Computed values

Compound & Symmetry & System & Method & Result \\
\hline
B1 scandium nitride & - & (001) plane strained biaxially by +4.5% & SevenNet-0 (machine-learned potential) & strain energy per atom 43.44 meV per atom; average in-plane stress (tensile positive) 13.35 GPa \\
CdZnO2 & P3m1 & -0.5% biaxial strain in the (0001) plane & LDA & strain energy per atom 0.302 meV per atom; average in-plane stress (tensile positive) -0.732 GPa \\
molybdenum diphosphide & Cmc2$_1$ & shear strain of +1.5% between the [100] and [010] directions & PET-MAD-S 1.6 (machine-learned potential) & strain energy per atom 1.077 meV per atom; τ$_{shear}$ 1.574 GPa \\
Zr2Fe3Ga & P63/mmc & +2.4% biaxial strain in the (10-10) plane & SevenNet-l3i5 (machine-learned potential) & strain energy per atom 10.37 meV per atom; average in-plane stress (tensile positive) 4.487 GPa \\
TiPtSi & Pnma & +0.8% biaxial strain in the (001) plane & PET-OMAD-S (machine-learned potential) & strain energy per atom 1.813 meV per atom; average in-plane stress (tensile positive) 2.447 GPa \\
NbW$_3$S$_3$Se$_5$ & Cm & -0.5% [001] uniaxial strain & PBE+D3(BJ) & strain energy per atom 0.268 meV per atom; uniaxial stress σ (positive in tension) -0.945 GPa \\
rutile tin dioxide & - & (110) plane strained biaxially by +1% & rigid-ion Morse (force field) & strain energy per atom 3.746 meV per atom; average in-plane stress (tensile positive) 4.899 GPa \\
HfNbTi$_2$O$_8$ & Cm & under biaxial strain of +1.5% in the (001) plane, other dimensions fixed & PBE & strain energy per atom 6.902 meV per atom; average in-plane stress (tensile positive) 5.249 GPa \\
ZnIn2S4 & P63mc & -2% uniaxial strain along [1-100] & PBE+D3(BJ) & strain energy per atom 2.198 meV per atom; uniaxial stress σ (positive in tension) -1.530 GPa \\
InAlN$_2$ & P3m1 & +0.5% [0001] uniaxial strain & PET-MAD-S 1.6 (machine-learned potential) & strain energy per atom 0.301 meV per atom; uniaxial stress σ (positive in tension) 1.464 GPa \\
Nb$_2$AsP & Pc & +1% [010] uniaxial strain & CHGNet 0.3.0+D3(BJ) (machine-learned potential) & strain energy per atom 0.735 meV per atom; uniaxial stress σ (positive in tension) 1.490 GPa \\
Pb2HfSnO6 & P4mm & +1% biaxial strain in the (001) plane, other dimensions held & PET-OMAD-S (machine-learned potential) & strain energy per atom 2.734 meV per atom; average in-plane stress (tensile positive) 3.075 GPa \\
SnSiO$_4$ & Cmmm & (001) plane strained biaxially by -0.5% & rigid-ion Morse (force field) & strain energy per atom 0.782 meV per atom; average in-plane stress (tensile positive) -2.495 GPa \\
Fe$_2$PtNi & P2/m & (001) plane strained biaxially by +0.75% & PET-OMat-S (machine-learned potential) & strain energy per atom 1.559 meV per atom; average in-plane stress (tensile positive) 2.574 GPa \\
Si7Ge & P-43m & -1.2% biaxial strain in the (001) plane & r2SCAN & strain energy per atom 3.443 meV per atom; average in-plane stress (tensile positive) -2.244 GPa \\
TaNbO$_5$ & Pmm2 & (100) plane strained biaxially by -2% & PBE & strain energy per atom 11.85 meV per atom; average in-plane stress (tensile positive) -6.797 GPa \\
LuAP & R3m & under biaxial strain of -3% in the (0001) plane, other dimensions fixed & PBE & strain energy per atom 27.95 meV per atom; average in-plane stress (tensile positive) -13.34 GPa \\
Ge$_2$Si$_3$ & R3m & shear strain of +1.2% between the [11$\bar{2}$0] and [0001] directions & PET-MAD-S 1.6 (machine-learned potential) & strain energy per atom 0.401 meV per atom; τ$_{shear}$ 0.485 GPa \\
Cu3Al5 & Pm & -1% uniaxial strain along [100] & MACE-MPA-0 (machine-learned potential) & strain energy per atom 0.367 meV per atom; uniaxial stress σ (positive in tension) -0.850 GPa \\
Ba2TiSnO6 & P4/mmm & -1% uniaxial strain along [001] & rigid-ion Morse (force field) & strain energy per atom 0.773 meV per atom; uniaxial stress σ (positive in tension) -1.854 GPa \\
HfSSe & - & 2D slab, ε$_{xx}$ = +1.6%, other strain components zero, x ∥ shortest lattice vector & PBE & strain energy per atom 2.431 meV per atom; uniaxial stress as force per unit width (positive for tension) 1.227 N/m \\
cubic aluminum phosphide & - & shear strain of +1.5% between the [110] and [001] directions & GFN1-xTB (tight binding) & strain energy per atom 0.724 meV per atom; τ$_{shear}$ 0.725 GPa \\
Pb2Sn2I7Br & - & sheet, +2% biaxial strain in its plane & PBE & strain energy per atom 2.552 meV per atom; mean normal membrane stress (tension positive) 0.353 N/m \\
HfSnSSe$_3$ & P3m1 & (0001) plane strained biaxially by -1% & MACE-MPA-0+D3(BJ) (machine-learned potential) & strain energy per atom 2.054 meV per atom; average in-plane stress (tensile positive) -1.373 GPa \\